Calculated properties

tetragonal Ag₅Cu₄ (I4/mmm) / MACE-MPA-0 (machine-learned potential) (remark: without LO-TO splitting) / highest phonon wavenumber at q = 0 (without LO–TO splitting) 166 cm⁻¹
Au2AgCu2Sn (P-4m2) / GGA-PBEsol / V/N 18.6 Å^3/atom
tetragonal BaMnGe (P4/nmm), under 1 GPa / r²SCAN (remark: doubtful: it relaxed to a cell whose proportions differ from the given one's by over 8%; without LO-TO splitting) / highest phonon wavenumber at q = 0 (without LO–TO splitting) 214 cm⁻¹
hexagonal CsZnAs (P6̄m2) / r2SCANh / calculated E_gap 1.23 eV